AlAs8In7S32 (I-4, no. 82) by HSEsol => formation energy -0.31 eV per atom
Ca7Cu16SnS16 (P-3m1) by r2SCANh => formation energy -1.05 eV per atom